Calculated properties

compound	system	theory	remark	result
α-cristobalite SiO2(101) with 4.9 NH2 per nm²	reaction N-H* + RuO4 → N-RuO3(OH)*, 1.63 nm² cell	rev-vdW-DF2//r2SCAN+rVV10	not checked against measurements; the slab has a lower form; the surface is metastable, as it has a lower form	adsorbed-product state energy with respect to the isolated reactants (with annealing of the surface) 0.43 eV
isolated neutral Mg–Ni atom pair	lowest state identified, atoms colliding head-on, vs. initial relative kinetic energy	scalar-relativistic ωB97M-V	not checked against measurements	internuclear separation at closest approach for E = 1000 eV 0.4344 Å; internuclear separation at closest approach for E = 3000 eV 0.2875 Å
orthorhombic Hf0.5Zr0.5O2(100) on amorphous SiO2	Zr atom (bonded to 7 O at 2.09 to 2.64 Å and 1 H at 2.15 Å; bonded to the added H; 3.6 Å into the orthorhombic Hf0.5Zr0.5O2 from the interface) at interstitial H (charge -1; 4.1 Å into the orthorhombic Hf0.5Zr0.5O2 from the interface) in a stack	HSE	one small model of the interface; the alloy is an ordered stand-in	Zr IAO charge (ground state) 1.60 e
wurtzite AlN alloyed with Gd at 33.3% of the cation sites	(0001) thin film under 0% biaxial strain, one quasirandom Al₃₂Gd₁₆N₄₈ supercell	GGA-PBEsol	the same calculation in r2SCAN+rVV10 missed its lab check	high-frequency dielectric constant perpendicular to the c axis 5.95; high-frequency dielectric constant parallel to the c axis 6.01
the gas-phase reaction Hf(N(CH3)2)3Cp + cyclo[NHSiH2NHSiH2] → Hf(cyclo[NSiH2NHSiH2])(N(CH3)2)2Cp + HN(CH3)2	second reactant: a molecular model of a silazane ring of two Si; surface modeled: silicon nitride	ωB97M-V//ωB97X-D3(BJ)	-	Eckart κ(T) for the highest transition state at T = 100 °C 1.6; Eckart κ(T) for the highest transition state at T = 200 °C 1.4; Eckart κ(T) for the highest transition state at T = 300 °C 1.2; Eckart κ(T) for the highest transition state at T = 400 °C 1.2
gas-phase reaction Si(OEt)4 + HF → SiF(OEt)3 + EtOH	-	transition-state theory on ωB97M-V//PBE0-D3(BJ)	not checked against measurements; the barrier from the reactants' complex may be much higher	log10 of the effective first-order rate constant in s⁻¹ for 100 Pa of coreactant at 200 °C -3.0; log10 of the effective first-order rate constant in s⁻¹ for 100 Pa of coreactant at 300 °C -2.1; log10 of the effective first-order rate constant in s⁻¹ for 100 Pa of coreactant at 400 °C -1.4
gaseous PGMEA	name: 1-methoxy-2-propyl acetate	PBE0-D3(BJ)//ωB97X-D3(BJ)	not checked against measurements; the ion is at best metastable	adiabatic electron affinity for forming the anion as weakly bound fragments -0.10 eV
Co substituting for Si at the coincidence interface of B20 CoSi(001) with TiN(001)	one antisite atom per 0.77 nm², matched at 4:9 surface cells, rotated by 0°, TiN strained by -2.4% and -2.4%	r²SCAN	not checked against measurements; an idealized interface, with no sites tried inside the TiN; the host has moments that may be an artifact; the interface was relaxed in a higher electronic state; may not be fully relaxed	free-surface segregation energy of an antisite atom from a substitutional site in bulk CoSi to the CoSi fracture surface (negative if bound) -0.28 eV